DFT results

Formula	Case	Theory	Remark	ΔE<sub>elec</sub> of reaction [eV]	Reaction free energy ΔG(T = 200 °C, p<sub>i</sub> = 1 bar for each gas) [eV]	Reaction free energy ΔG(T = 300 °C, p<sub>i</sub> = 1 bar for each gas) [eV]	Reaction free energy ΔG(T = 400 °C, p<sub>i</sub> = 1 bar for each gas) [eV]
reaction Ru(EtCp)2(g) + 1/3 CH3CH(CH3)OH(g) → Ru(s) + 1/3 CH3C(CH3)O(g) + 14/3 CH3CCH(g)	-	rev-vdW-DF2	this method missed its lab check, putting depositions too far uphill	8.68	4.80	4.08	3.36
the reaction Rh(CH2CHCHCH2)Cp(g) + 1/2 CH3CH(CH3)OH(g) → Rh(s) + CpH(g) + 1/2 CH3C(CH2)OH(g) + CH2CHCHCH2(g)	-	optB88-vdW//rev-vdW-DF2	this method missed its lab check, putting depositions too far uphill	0.37	-0.59	-0.77	-0.95
reaction 0.7234 W(s) + O2(g) → 0.04255 W17O47(s)	-	RPBE//rev-vdW-DF2	not checked against measurements	-5.42	-4.51	-4.33	-4.15
reaction Ni(acac)2(g) + 2 SiH2I2(g) → NiSi2(s) + 3 C2H2(g) + 4 CO(g) + 4 H2(g) + 4 HI(g)	acac: acetylacetonate	r²SCAN+rVV10//rev-vdW-DF2	this method missed its lab check, putting depositions too far uphill	15.97	6.27	4.58	2.87